Simulation summary

Sn4Si3 (space group R3m), -1% biaxial strain in the (0001) plane by DFT-r2SCAN → calculated band gap 0.00 eV
HgMg6Te7 (space group I-4m2) by DFT-PBEsol → calculated band gap 1.44 eV
ordered PdSi2.5Ge0.5P2 (space group P1) by rev-vdW-DF2 (remark: doubtful: the gap is so narrow that the bands may be crossed or inverted) → calculated band gap 0.03 eV
Mn2MoN (space group R3m), +2% biaxial strain in (11-20), no Poisson relaxation by DFT-r2SCAN → calculated band gap 0.00 eV
MoO3-II (space group P21/m), +3% uniaxial strain along [100], other dimensions held by DFT-r2SCAN → calculated band gap 2.75 eV; vs experiment: unstrained MoO3 (Pnma): band gap = 2.9 eV
TiSn2S6 (space group R-3) by DFT (LDA) → calculated band gap 0.00 eV
Li2CdSiS2Se2 (space group Cc), -1.5% biaxial strain in the (001) plane by DFT-HSE06 → calculated band gap 3.12 eV
KGdTe2 (space group R-3m) by CAM-B3LYP → calculated band gap 4.44 eV
BP (space group P63/mmc), +0.75% biaxial strain in the (0001) plane by DFT-HSE06 → calculated band gap 1.21 eV; vs experiment: unstrained BP (zinc blende, F-43m): band gap = 1.97 eV (single crystal, 298 K, indirect, electroluminescence)
KLiMnCl6 (space group P312) by r2SCAN+rVV10 → calculated band gap 1.71 eV
InSiS3 (space group P-31m), +3% strain applied along the [1-100] axis by HSE06+D3 → calculated band gap 2.17 eV
weberite-type La3TaO7 by DFT-HSE06 → calculated band gap 4.95 eV; vs experiment: band gap = 4.6 eV (orthorhombic weberite)
Zr6MnSn2 (space group P-62m), at 4 GPa by DFT-HSE06 → calculated band gap 0.00 eV
MgCdHg2Se4 (space group P-1), +2.4% biaxial strain in the (010) plane, other dimensions held by DFT-HSE06 → calculated band gap 2.12 eV
C6H8N2O2 (space group P21/c) by HSE06+D3 → calculated band gap 3.26 eV
CaInSn4 (space group Immm), fixed SrInSn4 cell by DFT-PBEsol → calculated band gap 0.00 eV
UBi2O6 (space group P-3m1) by DFT-HSE06 → calculated band gap 2.68 eV
HfTaAl (space group P63/mmc), fixed TiTaAl cell by DFT-HSE06 → calculated band gap 0.00 eV
CGe13Si2 (space group P3m1), +2% biaxial strain in (0001), no Poisson relaxation by DFT-HSE06 → calculated band gap 0.00 eV
demicheleite-(Br) (BiSBr), biaxially strained by +3.6% in the (010) plane by LDA (VWN) → calculated band gap 1.90 eV; vs experiment: unstrained BiSBr (Pnma): optical gap = 1.96 eV (optical absorption)
AgGaSnSe4 (space group Imma) by WC → calculated band gap 0.00 eV; vs experiment: AgGaSnSe4 (tetragonal): band gap = 1.7 eV
IrPtNi3Al5 (space group P4mm) by HSEsol → calculated band gap 0.00 eV
ordered Mg0.4Cd0.6S0.6Se0.4 (space group Imm2) by HSE12 → calculated band gap 2.69 eV
ordered Cd0.5Zn0.5Te (space group Aem2) by DD-RSH-CAM → calculated band gap 1.88 eV